formula	space group	functional	result
Fr2RaU2O7	I4/mmm	r2SCAN+U	electron effective mass mn* (density of states) 8.1 m_0; Nc at 300 K 5.8e+20 cm⁻³; energy offset of the next same-spin conduction band 0.00 eV; mh* (DOS) 37 m_0; hole effective density of states (Nv) at 300 K 5.7e+21 cm⁻³; separation of the two highest valence bands in the VBM spin channel 0.00 eV
Ba3Ta2O8	R-3m	HSE06	calculated Eg (direct) 6.11 eV; calculated SOC-corrected band gap 6.06 eV; calculated SOC-corrected minimum direct gap 6.12 eV